Simulation summary

D022-ScAl$_{3}$(114) surface by r2SCAN+rVV10 => surface energy σ 1.4 J m⁻²
Mo2OsB2 [Pnnm], (010) surface by r2SCAN+rVV10 => surface energy σ 3.3 J m⁻²
rhombohedral Ba$_{2}$AuO$_{2}$I(0001) surface [R$\bar{3}$m] by r2SCAN+rVV10 => surface energy σ 0.5 J m⁻²
cubic Ti$_{3}$SnB(100) surface [Pm$\bar{3}$m] by r2SCAN+rVV10 => surface energy σ 2.1 J m⁻²
orthorhombic LaOs$_{2}$B$_{2}$(101) surface [Fddd] by r2SCAN+rVV10 => surface energy σ 2.2 J m⁻²
cubic HfCu$_{2}$Zn(110) surface [Fm$\bar{3}$m] by r2SCAN+rVV10 => surface energy σ 2.1 J m⁻²
cubic Si$_{31}$P(411) surface [I$\bar{4}$3m] by r²SCAN => surface energy σ 1.6 J m⁻²
orthorhombic Y$_{2}$Ir$_{2}$Al(013) surface [Immm] by r²SCAN => surface energy σ 1.5 J m⁻²
orthorhombic CeOs$_{2}$B$_{2}$(010) surface [Fddd] by r2SCAN+rVV10 => surface energy σ 2.5 J m⁻²
monoclinic ScZrAu$_{2}$(11$\bar{1}$) surface [Pm] by r²SCAN => surface energy σ 1.3 J m⁻²
Zn16PoS15 [I-43m], (110) surface by r²SCAN => surface energy σ 0.5 J m⁻²
cubic Zn$_{16}$TeS$_{15}$(100) surface [I$\bar{4}$3m] by r²SCAN => surface energy σ 0.9 J m⁻²
orthorhombic Sc$_{2}$Au(100) surface [Pnma] by r²SCAN => surface energy σ 1.5 J m⁻²
rhombohedral Ba$_{2}$CuO$_{2}$Br(10$\bar{1}$7) surface [R$\bar{3}$m] by r2SCAN+rVV10 => surface energy σ 0.6 J m⁻²
cubic HfSi$_{31}$(111) surface [I$\bar{4}$3m] by r²SCAN (remark: may be polar) => surface energy σ 1.5 J m⁻²
tetragonal CeMg$_{2}$Ga$_{2}$(001) surface [P4/mmm] by r²SCAN => surface energy σ 1.2 J m⁻²